{"compound": "Zr₆Sb₂P", "space_group": "P6̄2m, No. 189", "method": "r2SCAN meta-GGA", "mean Bader charge on zirconium atoms [e]": 0.97, "mean Bader charge on antimony atoms [e]": -1.82, "mean Bader charge on phosphorus atoms [e]": -2.17}
{"compound": "Yb₂AmNbO₆", "space_group": "Pc, No. 7", "method": "r2SCAN meta-GGA", "electronic density of states N(E_F) with SO coupling [per eV per atom]": 1.04}
{"compound": "MgZn₂As₂", "space_group": "P3̄m1, No. 164", "method": "r²SCAN+SOC", "VB split-off energy [eV]": 0.29, "valence-band spin splitting [meV]": 0.00, "valence-band spin-splitting constant [eV Å]": 0.00, "energy separation of the spin-split conduction bands [meV]": 0.00, "spin-splitting coefficient α_CB [eV Å]": 0.00}
{"compound": "EuIn", "space_group": "P4/mmm, No. 123", "method": "r2SCAN meta-GGA", "real dielectric function ε_1(633 nm)": 1.8, "imaginary relative permittivity (2nk) at 633 nm": 23}
{"compound": "ScCo2NiC", "space_group": "P4/mmm", "method": "r2SCAN meta-GGA", "interband part of Im ε(ω) at a photon energy of 0.5 eV": 19, "interband part of Im ε(ω) at a photon energy of 0.75 eV": 13, "interband part of Im ε(ω) at a photon energy of 1 eV": 16, "interband part of Im ε(ω) at a photon energy of 1.25 eV": 21, "interband part of Im ε(ω) at a photon energy of 1.5 eV": 18, "interband part of Im ε(ω) at a photon energy of 2 eV": 15}
{"compound": "Ag2GaAl6", "space_group": "Immm", "method": "r2SCAN meta-GGA", "shear elastic modulus [GPa]": 17.7, "E-modulus [GPa]": 49.8, "Poisson's coefficient ν": 0.40, "crystal density [g/cc]": 4.99, "bulk modulus (K) [GPa]": 86.0, "elastic anisotropy (universal index)": 2.3}
{"compound": "Sc₆GeTe₃Se₂", "space_group": "C2/m, No. 12", "method": "r2SCAN meta-GGA", "ρ × λ (worst axis) [×10⁻¹⁶ Ω m²]": 37.7}
{"compound": "Rb₄KAg₃F₁₂", "space_group": "I4/mmm, No. 139", "method": "HSE06 hybrid DFT", "largest magnitude of the magnetisation integrated over one Ag-centred atomic sphere [μ_B]": 0.93, "largest magnitude of the magnetisation integrated over one F-centred atomic sphere [μ_B]": 0.16}
{"compound": "Cs₂Mo₃O₁₀", "space_group": "C2/c, No. 15", "method": "r2SCAN meta-GGA", "CBM effective mass [m_e]": 8.50}
{"compound": "Ni₅GaBi", "space_group": "P4/mmm, No. 123", "method": "r2SCAN meta-GGA", "Bi 6s orbital occupancy per atom": 1.7, "E_F-referenced center of mass of the occupied Bi 6s partial DOS [eV]": -11.82, "Bi 6p orbital occupancy per atom": 3.5, "E_F-referenced center of mass of the occupied Bi 6p partial DOS [eV]": -3.96}
{"compound": "Mg₅Pt₆Zn", "space_group": "Cmmm, No. 65", "method": "r2SCAN meta-GGA", "Pt 5d orbital occupancy per atom": 9.4, "E_F-referenced center of mass of the occupied Pt 5d partial DOS [eV]": -3.29, "Zn 3d orbital occupancy per atom": 10, "E_F-referenced center of mass of the occupied Zn 3d partial DOS [eV]": -7.32}
{"compound": "BaPdInSi₂", "space_group": "I4mm, No. 107", "method": "r2SCAN meta-GGA", "atomic volume [Å^3/atom]": 22.5}
{"compound": "Mg₄NiCu", "space_group": "P4/mcc, No. 124", "method": "r2SCAN meta-GGA", "L*": 87, "CIE a*": 1, "CIE 1976 b* coordinate": 0.00, "CIELAB chroma": 1}
{"compound": "Tm2Ni12P7", "space_group": "P-6", "method": "r2SCAN meta-GGA", "interband part of Im ε(ω) at a photon energy of 3 eV": 11, "interband part of Im ε(ω) at a photon energy of 5 eV": 7.1}
{"compound": "NbMnCoAl", "space_group": "F4̄3m, No. 216", "method": "r2SCAN meta-GGA", "E_form [eV/atom]": -0.25}
{"compound": "V4Cr5Al", "space_group": "P4/mmm", "method": "r2SCAN meta-GGA", "450 nm reflectance [%]": 56, "550 nm reflectance [%]": 53, "633 nm reflectance [%]": 49, "650 nm reflectance [%]": 48}
{"compound": "TlSrMnI5", "space_group": "C2/c", "method": "r²SCAN+U+rVV10", "Tl 6s orbital occupancy per atom": 2.0, "centroid of the occupied Tl 6s PDOS (E_VBM = 0) [eV]": -3.82, "Tl 6p orbital occupancy per atom": 0.8, "Mn 3d orbital occupancy per atom": 5.3, "centroid of the occupied Mn 3d PDOS (E_VBM = 0) [eV]": -3.46, "I 5p orbital occupancy per atom": 5.6}
{"compound": "NbVMnNi₉", "space_group": "R3m, No. 160", "method": "r2SCAN meta-GGA", "magnitude of C_Q(V) [MHz]": 2.30, "highest ν_NQR(V) [MHz]": 0.494, "V_zz(Mn) [×10²¹ V/m²]": 0.12, "asymmetry parameter of the electric field gradient at Mn": 0.00, "magnitude of C_Q(Mn) [MHz]": 0.954, "highest ν_NQR(Mn) [MHz]": 0.286}
{"compound": "hexagonal FeScO₃", "method": "HSE06 hybrid DFT", "theoretical VBM–CBM gap [eV]": 3.03}
{"compound": "RbCrBr₃", "space_group": "P1̄, No. 2", "method": "r²SCAN+U+rVV10 shifted to the HSE06 gap", "index of refraction at 589 nm along a principal axis tilted 52° from a": 1.82, "refractive index at 26° from [001] at a wavelength of 589 nm": 1.84, "index of refraction at 589 nm along a principal axis tilted 38° from a": 1.88}
{"compound": "C₁₀H₈N₁₂O₂Zn₂", "space_group": "C2/c, No. 15", "method": "r²SCAN+rVV10", "shortest Zn–N distance [Å]": 1.94}
{"compound": "ScNi₂Al₅", "space_group": "I4/mmm, No. 139", "method": "r2SCAN meta-GGA", "magnitude of C_Q(Ni) [MHz]": 5.05, "highest ν_NQR(Ni) [MHz]": 2.53}
{"compound": "TiVAg", "space_group": "I4/mmm, No. 139", "method": "r2SCAN meta-GGA", "unscreened free-carrier plasma energy ħω_p [eV]": 3.80, "unscreened plasma energy (minimum over polarisation directions) [eV]": 3.39, "energy of the lowest-lying plasmon [eV]": 10.56, "localized surface plasmon resonance quality factor −ε_1/ε_2 at 633 nm": 0.08, "solar absorptance α_s (opaque) [%]": 38, "T_lum (film thickness 10 nm) [%]": 17}
{"compound": "BaVOF4", "space_group": "Pca21", "method": "r²SCAN+U", "E above hull [meV per atom]": 0.0, "crystal density [g/cc]": 4.81}